Calculated properties

We ran PBEsol ΔSCF on r²SCAN+rVV10 geometries on a surface In atom (bonded to 5 O, and to N of the adsorbate; 1.6 Å below the adsorbate-free surface's top heavy atom) beside reacted Hf(NMe2)4 (turned into C8H25HfN4 (with H from the slab, on In and O)) on hydroxylated bixbyite In2O3(111), with 3.4 bridging OH per nm² (coverage 0.56 per nm²) (remark: its lab check passed, but had no case like this; its calibration, in a metal, may not carry over; other products may be lower) and found that its core-level In 3d5/2 binding energy (from the vacuum level of the adsorbate-free surface, calibrated to one measured line) is 448.34 eV.